Simulation summary

Formula	System	Theory	Remark	Shortest Ni-Ni bond length in the cluster [angstrom]	Shortest bond length to surface F [angstrom]	Σq_Bader over the cluster atoms [e]	ms of the cluster (Hirshfeld, net) [μB]	Metal–support adhesion energy of the whole cluster, with the free cluster held in its adsorbed shape (positive if bound) [eV]
Ni_5/F-TiN(111) (full F layer on the next N sites)	most stable horizontal arrangement	r²SCAN+rVV10	an idealized termination; the flat form isn't level	2.21	2.08	0.40	5.7	1.01